Calculated properties

- Al2NP [Cm], (010) surface, 8.7 Å film: HSE06 computed E_gap 1.97 eV
- Cu₃InO₂(110) surface [Cmce, No. 64], 11.4 Å thick film: HSE06 computed E_gap 0.93 eV